DFT results

r²SCAN gives tetragonal Al4Ca [I4/mmm] a total magnetic moment per atom of 0.00 μB per atom.

r²SCAN gives tetragonal Pd5SbP [P4/mmm] an intermediate principal plasma energy normalized to the largest of 1, a fraction of incident solar radiation absorbed by a flat surface of 42 %, a visible light transmittance of a film 10 nm thick of 24 %, a negative of the ratio of the real to the imaginary part of the permittivity at 633 nm of 0.00, an optical reflectivity at a wavelength of 633 nm of 52 % and a polarised reflectance contrast ΔR at 633 nm of 0 points.

HSE predicts that tetragonal AlHg2AgS4 [I-42m] (remark: without LO-TO splitting) has a highest optical phonon frequency at Γ of 424 1/cm.

r²SCAN predicts that LaAgOSe [P4/nmm] has a lattice thermal conductivity along the most conductive direction at room temperature (BTE, r2SCAN) of 2.34 W m⁻¹ K⁻¹.

r²SCAN gives tetragonal Pd7Mo [P4/mmm] (remark: the magnetic order is undecided) a largest atomic magnetic moment of 0.33 μB, a saturation magnetisation μ_0M_s of 0.00 T, an abs((N_↑ − N_↓)/(N_↑ + N_↓)) at EF of 0.00 % and an energetic preference for ferromagnetism over the lowest-lying alternative ordering of -1.1 meV per magnetic atom.

r²SCAN gives orthorhombic Ti2Zn3O7 [Cmc21] a mean atomic volume of 10.2 A^3/atom.

r²SCAN gives LaCdGa [P63/mmc] a total magnetic moment per atom of 0.04 μB per atom.

r2SCAN with independent particles and HSE06's gap gives Zr2Gd2O7 pyrochlore (gap: HSE06, wavelength: 589, thickness: 500) an abs. coeff. (589 nm) of 0.00 per μm, a theoretical maximum solar cell efficiency for a film 500 nm thick of 0.0 %, an ε∞ (IPA) of 4.19 and a νd of 39.0.

r2SCAN+rVV10 predicts that tetragonal GaZn2CuTe4 [I-42m] (remark: without LO-TO splitting) has a highest optical phonon frequency at Γ of 205 1/cm.

r²SCAN gives the (013) surface of HfNiSi [Pnma] (no spin) a specific surface energy of 2.33 J/m².

r2SCAN0 gives 2H-AlAgO2 a calculated minimum direct band gap of 5.16 eV, a theoretical density of 6.39 g/cm3 and a formation energy ΔEcp relative to the most competing phases of -42 meV atom⁻¹.

r2SCANh gives orthorhombic Ga2SrS4 [Fddd] a total magnetic moment per atom of 0.00 μB per atom.

r2SCAN+rVV10 gives monoclinic SrKN4 [C2/m] a spin polarization P of the electric current (P < 0 for minority spin) of 0.00 %, a √⟨v_F²⟩ of 2.57 10⁵ m/s, a ħω_p (minimum over directions) of 1.04 eV, a ρλ product of 63.2 10⁻¹⁶ Ω m², a resistivity times electron mean free path along the axis where the product is smallest of 50.1 10⁻¹⁶ Ω m² and a highest ρλ among the transport axes of 110.3 10⁻¹⁶ Ω m².

r²SCAN predicts that tetragonal Al5Cu2Zr [I4/mmm] has a mean atomic volume of 15.0 A^3/atom.

DD-RSH-CAM with spin-orbit coupling gives trigonal Sr6N3I2Br [P-3m1] a calculated bandgap energy of 3.40 eV.

r²SCAN gives the (010) facet of orthorhombic Sc5SbS4 [Immm] a specific surface energy of 0.52 J/m².

r²SCAN predicts that Ca2La2MgTi3O12 [P1] has a bulk modulus B of 159 GPa.

r2SCAN+rVV10 predicts that the (011) facet of orthorhombic NaKSe [Pnma] has a specific surface energy of 0.46 J/m².

r²SCAN predicts that Na3FeO3 [P21/c] has a r2SCAN BTE mean free path Λ50 at 50% thermal conductivity accumulation at room temperature of 17.6 nm and a fractional four-phonon contribution to the inverse lifetime of heat-carrying phonons at room temperature from Boltzmann transport theory at the r2SCAN level of 10.1 %.

HSE gives SrMg2O3 [Immm] a calculated bandgap energy of 4.99 eV.

AMSET without the carriers' screening of phonons (r2SCAN's bands fitted to HSE06's, with spin-orbit coupling) gives Cu2InGaO4 [P-3m1] an AMSET hole drift mobility at T = 600 K of 2 cm2/V·s, an AMSET power factor S²σ at optimal hole doping at 600 K of 14.0 μW/(cm K²), a thermoelectric power from AMSET for 10¹⁹ holes/cm³ at 600 K of 620 μV/K, a peak p-type ZT at 600 K with an assumed lattice thermal conductivity of 0.66, an AMSET hole mobility along the second-best axis at 600 K of 3 cm2/V·s and a 1/τ_POP (holes, pure crystal, 600 K) of 304.4 per ps.

r²SCAN gives tetragonal Nb4TaC4 [I4/m] a bulk modulus B of 262 GPa.

HSE gives hexagonal CuKTe [P63/mmc] a calculated bandgap energy of 1.75 eV.

r2SCAN0 gives orthorhombic Zn2SrO3 [Immm] a total magnetic moment per atom of 0.00 μB per atom.